{"compound": "CaAu2In2", "space_group": "I4/mmm", "system": "(100) face, 8.6 Å film", "method": "GGA-PBEsol", "surface energy [J/m2]": 0.8}
{"compound": "CrFe3Sb4", "space_group": "P-3m1", "system": "(10-10) surface, 3.4 Å film", "method": "HSE", "remark": "doubtful: it includes the strain energy of another functional's geometry", "surface energy [J/m2]": 0.4}
{"compound": "NaPSe3", "space_group": "C2/m", "system": "(010) surface, 7.7 Å film", "method": "PBEsol+D3(BJ)", "remark": "doubtful: it includes the strain energy of another functional's geometry", "surface energy [J/m2]": 0.4}
{"compound": "Nb5Cr4Al", "space_group": "P4/mmm", "system": "(101) face, 12.2 Å film", "method": "HISS", "remark": "doubtful: it includes the strain energy of another functional's geometry", "surface energy [J/m2]": 0.6}